First-principles data

[DFT (r2SCAN)] InAsS₃ [Cmc2₁]: powder d = 26.5 pm/V, largest d with pump and harmonic polarised alike = 43.5 pm/V, Miller ratio = 0.049 pm/V
[r2SCAN+SOC] Au₃NbTe₂Se₂ [Cmm2] (remark: The undoped crystal's own electrons and holes change the coefficient by 10 μV/K or more up to 10¹⁸ per cm³ at 900 K, and the second set's often at heavier doping and lower temperature too. Those values hang on the gap, and on giving electrons and holes the same relaxation time. r2SCAN usually makes a gap too narrow. HSE06 gives these bands a gap of 1.46 eV): undoped Seebeck coefficient (600 K) = 459 μV/K, undoped Seebeck coefficient (900 K) = 409 μV/K
[r2SCAN+rVV10] V₂O₅ [C2/m], at 300 K: frequency below which heat is carried in 100 nm grains (50%) = 103 cm-1, frequency below which heat is carried in 100 nm grains (90%) = 446 cm-1
[r2SCAN+U] MgVP₂O₇ [C2] (remark: has imaginary modes; without LO-TO splitting): highest zone-center phonon = 1147 cm-1